First-principles data

| formula | symmetry | method | result |
|---|---|---|---|
| Sr$_{3}$Ni$_{2}$O$_{6}$ | R$\bar{3}$c, rhombohedral | r²SCAN+U | valence-band hole effective mass within the ab plane 7.3 m_0; hole effective mass along [001] 1.6 m_0 |
| MgV$_{2}$O$_{5}$ | Cmcm, orthorhombic | r²SCAN+U | m$_{h}$* along a 3.9 m_0 |